Calculated properties

## GaN(10-10), with one NH2 on each top Ga and one H on each top N, band of the bend of NH bonded to three Ga (the lower in wavenumber of 2 such; one mode per cell) at the reacting site before the step N-H* + HfCl4 → N-HfCl3* + HCl, 1.0 nm² cell
rev-vdW-DF2 results
ω_harm: 984 cm-1

## Ru(0001) with no preadsorbed species, band of the antisymmetric deformation of CH3 bonded to Ru and Si (the lower in wavenumber of 2 such; 2 modes per cell) at the reacting site after the step SiHMe3 → SiMe3* + H*, A_cell = 1.0 nm²
DFT (PBEsol) results
remark: such values missed their lab check in r2SCAN+rVV10; the product may have lower forms
harmonic freq. (intensity-weighted avg.): 1224 cm-1

## (0001)-oriented β-Si₃N₄ with 6.0 NH₂ and 6.0 NH surface species per nm², loss peak (mostly the scissor of NH2 bonded to Si) in the infrared difference spectrum (after less before, reacting groups only, field normal to the surface, 20 cm-1 line width) of the step N-H* + Si(nPr)(OMe)3 → N-Si(nPr)(OMe)2* + MeOH, A_cell = 1.5 nm²
r2SCAN+rVV10 results
remark: such values missed their lab check in r2SCAN+rVV10; the product may have lower forms
ω_harm: 1533 cm-1

## α-cristobalite SiO2(101) with 4.9 single silanols per nm², band of the scissor of CH2 bonded to C and N (mixed with the antisymmetric deformation of CH3 bonded to C; one mode per cell) at the reacting site before the step O-Hf(NEtMe)(OH)2* + H2O → O-Hf(OH)3* + HNEtMe (earlier: Hf(NEtMe)4 binds at O-H and loses NEtMe as HNEtMe, then H2O replaces the grafted group's NEtMe with OH, releasing HNEtMe (twice)), 1.6 nm² cell
rev-vdW-DF2 results
remark: such values missed their lab check in r2SCAN+rVV10
ω_harm: 1427 cm-1

## hydroxyl-terminated hexagonal La₂O₃(0001) with a surface OH density of 10.0 nm⁻², band of the bend of OH bonded to three La (mixed with the bend of OH bonded to Hf and two La; the 3rd highest in wavenumber of 3 such; 6 modes per cell) at the reacting site after the step O-H* + HfCl4 → O-HfCl3* + HCl, A_cell = 1.2 nm²
r2SCAN+rVV10 results
remark: such values missed their lab check in r2SCAN+rVV10; one of several forms of this termination; the product may have lower forms; less sure, as it couples to atoms that were held
harmonic freq. (intensity-weighted avg.): 500 cm-1
ω_harm (D in place of H): 367 cm-1

## bare Ir(111), band of the bend of SiH bonded to Cl and two Ir (the higher in wavenumber of 2 such; one mode per cell) at the reacting site before the step SiH2Cl* → SiH2* + Cl* (earlier: SiH2Cl2 dissociates at its bond to Cl), 1.0 nm² cell
rev-vdW-DF2 results
remark: such values missed their lab check in r2SCAN+rVV10; one H had left the Si atom beforehand, which the equation doesn't show
ω_harm: 726 cm-1

## 4H-SiC(0001):H (1 H per top Si), band of the symmetric C-H stretch of CH3 bonded to N (6 modes per cell) at the reacting site after the step Si-H* + Hf(NMe2)4 → Si-Hf(NMe2)3* + HNMe2, A_cell = 1.0 nm²
DFT (PBEsol) results
remark: the product may have lower forms
harmonic freq. (intensity-weighted avg.): 2870 cm-1

## Si(111) with each topmost Si atom capped by a single OH group, band of the Si-O stretch of OH bonded to Si (the higher in wavenumber of 2 such; one mode per cell) at the reacting site before the step O-H* + HfCl4 → O-HfCl3* + HCl, A_cell = 1.2 nm²
rev-vdW-DF2 results
remark: an idealized termination
ω_harm: 816 cm-1

## HfZrO₄ (Pc), native O interstitial adjacent to a W dopant on a Hf site (Oᵢ–W_Hf), polar orthorhombic phase, Hf and Zr in alternate (001) planes, charge 0, at a 3-fold site of O, C1 symmetry, local vibrational mode: the highest of 2, mainly a stretch of W-O
HSE06 at r2SCAN's lattice results
remark: its lab check passed, but had no case like this
harmonic vibrational wavenumber: 858 cm-1

## InP, Si dopant on an In site adjacent to an O dopant on a P site (Si_In–O_P), charge +2, Cs symmetry, local vibrational mode: the highest of 7 found about its light atoms, mainly a stretch of Si-O
RPBE at r2SCAN's lattice results
remark: the defect has a further local mode, which wasn't calculated
harmonic frequency calculated in the 64-atom host supercell with one k-point: 815 cm-1

## a-InGaZnO₄ with 6.9 surface OH sites per nm², band of the O-H stretch of hydrogen-bonded OH bonded to Si (one mode per cell) at the reacting site after the step O-SiH2(NEt2)* + H2O → O-SiH2(OH)* + HNEt2 (earlier: SiH2(NEt2)2 binds at O-H and loses NEt2 as HNEt2), A_cell = 1.2 nm²
rev-vdW-DF2 results
remark: such values missed their lab check in r2SCAN+rVV10; one small patch, and a learned potential made the glass; the product may have lower forms
ω_harm: 2950 cm-1

## clean Ge(001)-(2×1) surface, band of the symmetric B-H stretch of BH2 bonded to two Ge (one mode per cell) at the reacting site after the step BH3(g) → BH2* + H* (at the two atoms of one dimer (bare Ge and bare Ge)), A_cell = 2.6 nm²
DFT (PBEsol) results
remark: other bonds also changed, which the equation doesn't show; the product may have lower forms
ω_harm: 2432 cm-1

## AlN, native N interstitial adjacent to a Sc dopant on an Al site (Nᵢ–Sc_Al), charge +1, Cs symmetry, local vibrational mode: the only one, mainly a stretch of N-N
PBEsol at r2SCAN's lattice results
harmonic vibrational wavenumber: 1556 cm-1

## OH-terminated α-Al₂O₃(11̄02) with 4.1 terminal OH nm⁻² and 4.1 bridging OH nm⁻², band of the bend of OH bonded to three Al (the highest in wavenumber of 4 such; 3 modes per cell) at the reacting site after the step O-H* + HfCl4 → O-HfCl3* + HCl, A_cell = 1.2 nm²
rev-vdW-DF2 results
remark: such values missed their lab check in r2SCAN+rVV10; the product may have lower forms
harmonic freq. (intensity-weighted avg.): 1218 cm-1

## hydroxylated (1̄11) surface of monoclinic HfO₂ with 2.3 terminal OH/nm² and 2.3 bridging OH/nm², band of the C-C stretch of CH3 bonded to C (mixed with the C-C stretch of CH2 bonded to C and Si; one mode per cell) at the reacting site after the step O-H* + Si(nPr)Cl3 → O-Si(nPr)Cl2* + HCl, A_cell = 1.3 nm²
DFT (PBEsol) results
remark: such values missed their lab check in r2SCAN+rVV10; the product may have lower forms
ω_harm: 1031 cm-1

## rhombohedral LaAlO₃, Al vacancy adjacent to a N dopant on an O site (V_Al–N_O), charge +1, C1 symmetry, local vibrational mode: the highest of 2, mainly a stretch of O-N
r2SCAN meta-GGA results
remark: its lab check passed, but had no case like this
harmonic vibrational wavenumber: 1102 cm-1
ν̃_harm (¹⁴N → ¹⁵N at the defect's N): 1081 cm-1
harmonic vibrational frequency with ¹⁸O substituted for ¹⁶O at an O site 1.34 Å from the defect N atom: 1081 cm-1

## one-third dissociated H₂S monolayer on zinc-blende ZnS(110) (one molecule per surface Zn, fragments SH and H), band of the rock of SH2 bonded to Zn (mixed with the wag of SH2 bonded to Zn; 3 modes per cell) at the reacting site before the step S-H* + MoO2Cl2 → S-MoO2Cl* + HCl, A_cell = 1.2 nm²
DFT (PBEsol) results
harmonic freq. (intensity-weighted avg.): 633 cm-1

## GaP, Si dopant on a Ga site adjacent to an O dopant on a P site (Si_Ga–O_P), charge 0, Cs symmetry, local vibrational mode: the 2nd highest of 6, an asymmetric P-Si-P stretch
r2SCAN meta-GGA results
harmonic vibrational wavenumber: 487 cm-1
harmonic frequency calculated in the 64-atom host supercell with one k-point: 489 cm-1
harmonic frequency with the defect's ²⁸Si replaced by ³⁰Si: 477 cm-1